[PBEsol + harmonic transition-state theory on rescaled r2SCAN geometries and vibrations] cubic AlIr [Pm-3m], O hopping between interstitial positions, exposed to O2 at 1 bar, extrapolated from infinite dilution, ignoring compound formation (remark: not checked against measurements; the real crystal is probably full of vacancies, unlike this ideal one): log10 of the permeability in atoms/(m s) (100 °C) = 2.4, log10 of the permeability in atoms/(m s) (400 °C) = 9.3, log10 of the permeability in atoms/(m s) (800 °C) = 12.5
[r2SCAN + harmonic transition-state theory] orthorhombic iridium monosilicide (IrSi) [Pnma], N hopping between interstitial positions, along [010], the fastest diffusion direction, p(NH3) = p(H2) = 1 bar, assuming a dilute solution and no compound formation (remark: not checked against measurements; reaching this path from the most stable site may cost more): log10 of the permeability in atoms/(m s) (100 °C) = -26.1, log10 of the permeability in atoms/(m s) (400 °C) = -4.1, log10 of the permeability in atoms/(m s) (800 °C) = 6.3